First-principles data

When Li2O6TaV in R3 is calculated with PBE, the volume is 10.3 Å³/atom.